DFT results

[DFT (r2SCAN)] Mg2CdZnO4 (P4mm), -4.5% equibiaxial strain in (001), other strain components zero: calculated bandgap = 1.0 eV
[DFT (r2SCAN)] MgV2S5O (Cm) (remark: doubtful): electron effective mass m* = 2.59 mₑ